First-principles data

Zn segregated at the Σ9 (114)[1-10] symmetric tilt grain boundary in fcc Cu (one solute per 1.08 nm² of boundary area) was studied in r2SCAN (remark: this method missed its lab check), where its minimum segregation energy over all sites, relative to a substitutional site in bulk Cu (negative if bound) equals -0.08 eV.